Simulation summary

Formula	Space group	System	Theory	Result	experimental value
In2ClI	Amm2	-	DFT-LDA	volume 29.9 Å³/atom	-
ReCoP	Pnma, No. 62	under +2.25% shear between [010] and [100]	DFT (PBEsol)	density of states within about 0.4 eV of the Fermi level 0.809 states/eV per atom	-
CuMgO2	P4/mmm	on the lattice of CuMnO2	DFT (PBEsol)	net magnetic moment 0.00 μB/atom	-
Cd4HgSe2Te3	Imm2, No. 44	+1% (100) biaxial strain	HSE06+D3(BJ)	calculated band gap 0.90 eV	-
half-Heusler YPdBi	F-43m	-	DFT (PBE)	longitudinal speed of sound in a polycrystal 3.804 km/s; transverse speed of sound in a polycrystal 2.043 km/s; elastic Debye temperature 231.1 K	-
niobium nitride	P63mc, No. 186	-	DFT (r2SCAN)	lattice constant a 3.175 Å; lattice constant c 6.011 Å; density 6.766 g/cm³; mean distance to the nearest neighbour 1.972 Å	NbN (B1 (NaCl), Fm-3m): density = 8.43 g/cm³
Cd2SSe	P4/mmm, No. 123	uniaxial [001] strain of -1.6%	DFT (PBEsol)	mean transverse strain 0.508 %	-
Sn2Hg3Zn3S8	P3m1, No. 156	-	PET-OMAD-S (machine-learned potential)	lowest optical phonon at the zone centre (negative if imaginary) -28.82 cm⁻¹	-
Rb2CsScF6	I4/m, No. 87	+1.2% (110) biaxial strain	DFT (PBEsol)	volume 20.5 Å³/atom	-
ZnGaAlO4	Imma, No. 74	+1.2% (001) biaxial strain	SevenNet-l3i5 (machine-learned potential)	energy relative to the unstrained cell 1.993 meV/atom; mean in-plane stress, positive in tension 2.566 GPa	-
SiGe	R-3m	-	PET-MAD-S 1.6 (machine-learned potential)	volume 21.4 Å³/atom	-
Sn2SiGeSe8	-	nanosheet	DFT-LDA	electron affinity 5.66 eV	-